Simulation summary

O vacancy near the amorphous SiO₂/amorphous InGaZnO₄ interface (model 2) (interface 2, depth 2.1 Å into a-InGaZnO₄, CN(Ga) = 1, CN(In) = 2, CN(Zn) = 1) was studied in HSE06 (remark: one site in one model; a metastable level; the glass itself may hold the carrier; a charge may be bound only by the small cell; this method missed its lab check; includes rebonding), where its vertical CTL (0 → +1) referenced to the VBM of a-InGaZnO₄ equals 1.30 eV, its E_rel (q: 0 → +1, after the vertical transition) equals 1.30 eV and its configuration-coordinate difference ΔQ between the +1 and 0 charge states equals 9.9 amu^½ Å.